Simulation summary

one-shot HSE06 on r²SCAN+rVV10 orbitals and geometries run on unsupported (-101) nanosheet comprising 10 cationic layers of m-HfO2 (P21/c), bare (remark: not checked against measurements; the k-mesh can miss a band edge) finished: electron affinity (EA) based on the bulk conduction band edge, averaged over the top and bottom surfaces = 1.98 eV
one-shot HSE06 on r²SCAN+rVV10 orbitals and geometries run on unsupported (-111) nanosheet comprising 3 cationic layers of m-Hf0.5Zr0.5O2 (P21/c), Hf and Zr in alternate planes, with 4 × (O replaced by 2 F) on each face per 44 Å² cell (remark: not checked against measurements; the k-mesh can miss a band edge) finished: electron affinity (EA) based on the bulk conduction band edge, averaged over the top and bottom surfaces = 5.05 eV
one-shot HSE06 on r²SCAN+rVV10 orbitals and geometries run on unsupported (100) nanosheet comprising 6 cationic layers of m-ZrO2 (P21/c), with 2 HF taken up on each face per 28 Å² cell (remark: not checked against measurements; sensitive to the arrangement of H; the k-mesh can miss a band edge) finished: electron affinity (EA) based on the bulk conduction band edge, averaged over the top and bottom surfaces = 3.35 eV